First-principles data

Task: estimate the PBE result for KLi2P [Pmmn].
Answer: magnetic moment 0.00 μB per atom